First-principles data

Zr₆CBi [No. 148] by HISS (remark: without LO-TO splitting) -> top optical phonon 622 cm⁻¹